Simulation summary

Crystal, Case, Theory, "d_min(N–Mo), adsorbate N to surface Mo [Å]", Nitrogen–hydrogen bond length in the adsorbate [Å], Internal N-N bond length of the adsorbate [Å]
N2H4 adsorbed on Br-precovered Mo(110) with 3.6 Br atoms per nm², simulation cell of 1.12 nm² in the surface plane, rev-vdW-DF2, 2.28, 1.03, 1.47